First-principles data

crystal; functional; barrier height for holes going from CaTa4O11 to GeTe [eV]; barrier height for electrons going from GeTe to CaTa4O11 [eV]
P6322 CaTa4O11(10-12) on Fm-3m GeTe(110); r²SCAN+rVV10 with HSE06 band edges; -4.12; 0.56